Formula	Space group	System	Theory	Result
Fe$_5$MnPt$_2$	#139	-	WC	density of states within about 0.2 eV of the Fermi level 1.300 states/eV per atom; spin polarisation near the Fermi level -21.73 %; largest spin moment on one atom 2.687 μB
Mn$_5$Sc$_4$W	#123	no spin	PBEsol	lattice constant a 3.039 Å; lattice constant c 15.74 Å; density 7.293 g/cm³; mean distance to the nearest neighbour 2.637 Å